Calculations on Mg2CuGa6 in C2/m, no. 12 with r²SCAN yield an imaginary part of the interband dielectric function at 3 eV of 13 and an imaginary part of the interband dielectric function at 5 eV of 3.4.
With r²SCAN, we obtain for ScHf2Pd2 in P4/mbm, no. 127 an absolute value of the nuclear quadrupole coupling constant of hafnium of 867 MHz, a highest nuclear quadrupole resonance frequency of hafnium of 185 MHz, a principal EFG component V_zz at the Pd site of 13.0 ×10²¹ V/m², an asymmetry parameter of the electric field gradient at Pd of 0.04, an absolute value of the nuclear quadrupole coupling constant of palladium of 207 MHz and a highest nuclear quadrupole resonance frequency of palladium of 62.1 MHz.
With r²SCAN, we obtain for La4Ce3YN8 in R-3m, no. 166 a net spin moment of 0.10 μB per atom.
With r2SCAN+U, we obtain for GdYb2VO6 in C2/m, no. 12 an atomic volume of 12.8 Å^3/atom.
Calculations on Hf5AgSn3 in P63/mcm, no. 193 with r²SCAN yield a Hf-5d N(E_F) per eV per Hf atom of 0.92, an Ag-4d N(E_F) per eV per Ag atom of 0.042, a Sn-5s N(E_F) per eV per Sn atom of 0.017 and a Sn-5p N(E_F) per eV per Sn atom of 0.11.
Calculations on Eu2AmMoO6 in P-1 with r2SCAN+U yield an absolute local spin moment on Eu including SOC of 6.42 Bohr magnetons, an absolute local spin moment on Am including SOC of 4.89 Bohr magnetons, an absolute local spin moment on Mo including SOC of 1.21 Bohr magnetons and a total spin magnetic moment with spin-orbit coupling of 20.78 μB per formula unit.
With r²SCAN, we obtain for Rb2ZnGe in Cmcm an electron effective mass of 0.49 mₑ.
With r²SCAN, we obtain for Au4Zn4Sn in I4/m, no. 87 a R(450 nm) of 79 %, a R(550 nm) of 82 %, a R(633 nm) of 82 % and a R(650 nm) of 82 %.